| crystal | space group | system | functional | density of states within about 0.4 eV of the Fermi energy [states/eV per atom] |
|---|---|---|---|---|
| CaCu4SbAs | No. 65 | at 12 GPa | DFT-PBEsol | 0.228 |